DFT-r2SCAN predicts that the Σ57 (227)[1-10] symmetric tilt grain boundary in fcc Rh (remark: may include another fault beside the boundary) has a min. Rh-Rh interatomic distance, d$_{min}$ of 2.53 Å.